Task: estimate the HSE06 on r²SCAN geometries result for an O atom (bonded to 2 In and 1 Ga; 2.79 Å from the defect) at an O vacancy holding one H (charge -1; as H on metal; the missing O was bonded to 2 Ga and 1 Zn; nearest metals Ga at 1.5 Å, Ga at 1.5 Å, Zn at 2.0 Å, Zn at 3.8 Å and In at 3.8 Å) in amorphous InGaZnO4 (remark: such values missed their lab check; a learned potential made the glass; metals trap two of the electrons, and in HSE06 such forms are almost never as stable as charge +1).
Answer: C_Q(¹⁷O) 4.75 MHz

Task: estimate the DFT-r2SCAN result for an O atom (bonded to 2 In and 1 Ga; 3.26 Å from the defect) at an O vacancy holding one H (charge -1; as H on metal; the missing O was bonded to 1 In and 2 Ga; nearest metals In at 1.5 Å, Ga at 2.1 Å, Ga at 2.1 Å, In at 3.2 Å and Ga at 3.4 Å) in amorphous oxide of In and Ga in the atomic ratio 2:1 (remark: such values missed their lab check; a learned potential made the glass; the structure isn't a minimum in HSE06; it may ionize in a larger cell; metals trap two of the electrons, and in HSE06 such forms are almost never as stable as charge +1).
Answer: C_Q(¹⁷O) 5.19 MHz and η (EFG) 0.05

Task: estimate the r²SCAN+rVV10 result for the band of the antisymmetric Mo-O stretch of O bonded to two Hf and Mo (mixed with the symmetric Hf-O stretch of O bonded to two Hf and Mo; the lower in wavenumber of 2 such; one mode per cell) at the reacting site after the step O-H* + O-MoO2Cl* → (O)2MoO2* + HCl (earlier: MoO2Cl2 binds at O-H and loses Cl as HCl) on hydroxylated monoclinic HfO2(001), with 7.6 bridging OH per nm² (1.1 nm² cell) (remark: not checked against measurements; the product may have lower forms; less sure, as it couples to atoms that were held).
Answer: integrated IR absorption intensity per cell, polarised along the surface normal 4.1 km/mol

Task: estimate the r²SCAN+rVV10//rev-vdW-DF2 result for MoO₂Br₂ adsorbed on Si-terminated Mo₃Si(110) precovered with 16.3 O per nm² (surface cell area 1.35 nm²) (remark: the same calculation in rev-vdW-DF2 missed its lab check on clean surfaces; the surface itself rearranges; the layer rearranges into a lower form than its reference; it may split as it lands; the layer has a lower arrangement that the search missed; the search may have missed a lower arrangement of the layer; may include a further rebuilding of the surface).
Answer: energy of adsorption (negative = exothermic) -3.35 eV

Task: estimate the HSE06 on r²SCAN geometries result for an H atom (neighbours Ga at 1.58 Å (which has 3 O), Ga at 2.13 Å (3 O); nearest O at 2.58 and 2.76 Å) at an O vacancy holding one H (charge 0; as H on metal; the missing O was bonded to 1 In and 2 Ga; nearest metals Ga at 1.8 Å, Ga at 1.9 Å, In at 2.5 Å, In at 3.3 Å and Ga at 3.4 Å) in amorphous oxide of In and Ga in the atomic ratio 1:2 (remark: a learned potential made the glass; this form is never the stable one in HSE06).
Answer: site-projected s spin magnetisation (PAW sphere) 0.014 electrons

Task: estimate the optB88-vdW//rev-vdW-DF2 result for the reaction Ru(PhEt)(chd)* + O* → Ru(chd)* + cyclo[C(CH2CH3)CH(O)CHCHCHCH]* on Ru(10-11) (PhEt: ethylbenzene, chd: 1,3-cyclohexadiene) (remark: the same calculation in rev-vdW-DF2 missed its lab check; an adsorbed state has a lower form, perhaps behind a barrier; a lower path, on which other bonds change too, may exist; only an estimate, as no saddle converged).
Answer: Ea relative to separately adsorbed reactants 1.44 eV

Task: estimate the optB88-vdW//rev-vdW-DF2 result for EtCp adsorbed on Al/Ru-terminated RuAl(110) (remark: the same calculation in rev-vdW-DF2 missed its lab check).
Answer: reaction energy of formation from gaseous CH₄ and gaseous H₂ 5.33 eV

Task: estimate the DD-PBE0 on HSE06 geometries result for the Be(Al)–Ti(Al) center in wurtzite aluminium nitride (#186) (charge -1, spin 1/2, about Cs symmetry, nucleus: Al with 4 N at 1.87 to 1.92 Å, 3.26 Å from the atom with the most spin, mean of 2 alike).
Answer: net spin within the atom's Voronoi cell 0.005 electrons

Q: What does DFT-HSE06 give for Nb on Zr's site next to interstitial F in monoclinic ZrO2 (P21/c) (charge -1, spin 1/2, about C1 symmetry, nucleus: O with 1 Nb at 1.99 Å and 2 Zr at 2.07 to 2.08 Å, 1.99 Å from the atom with the most spin)?
A: The ¹⁷O Fermi contact term is 3.94 MHz, the ¹⁷O dipolar hyperfine coupling T (A∥ = a_iso + 2T) is -3.89 MHz, the e²qQ/h for ¹⁷O is 2.16 MHz, the quadrupole asymmetry parameter is 0.78, the net spin within the atom's Voronoi cell is 0.033 electrons and the p-orbital spin population in the atom's PAW sphere is 0.004 electrons.

Task: estimate the PBE0-D3(BJ)/SMD//B3LYP-D4 result for the aqueous Si(OH)₃-Ge(GeH₃)₃ + HF₂⁻ reaction (Si–Ge cleavage, SiGe cluster model) (extra explicit waters: 3, etchant: 1 M, mechanism: associative) (remark: this method missed its lab check; ωB97M-V's barriers for Ge and SiGe are far above those from measured etch rates).
Answer: free energy of activation ΔG_act (25 °C, max. rise from reactants or any prior minimum) 57.5 kJ/mol and log₁₀(k_TST/s⁻¹) per bond (25 °C, [etchant] = 1 M) 2.7

Task: estimate the DFT-PBEsol result for the band of the bend of OH bonded to two Al (the 3rd highest in wavenumber of 3 such; one mode per cell) at the reacting site after the step O-SiMe3* + Al2Me6 → O-Al2Me5* + SiMe4 (earlier: SiMe3(NMe2) binds at O-H and loses NMe2 as HNMe2) on hydroxylated α-Al2O3(0001), with 15.3 bridging OH per nm² (1.4 nm² cell) (remark: not checked against measurements; the product may have lower forms; less sure, as it couples to atoms that were held).
Answer: integrated IR absorption intensity per cell, polarised along the surface normal 13 km/mol

Q: What does r²SCAN on r²SCAN+rVV10 geometries give for a free-standing (110) film of 10 cation layers cut from zinc blende (F-43m) ZnO (planes indexed in a 4.5 × 4.5 × 4.5 Å lattice, (2×2) surface mesh, loading of 3 H₂O/58 Å² on each face) (remark: the same calculation in r2SCAN+rVV10 missed its lab check)?
A: The surface formation energy (mean of both faces, relative to the crystal and free H2O at 0 K) is 0.08 J m-2 and the reaction energy per H₂O taken up by the bare film (negative if exothermic) is -1.306 eV.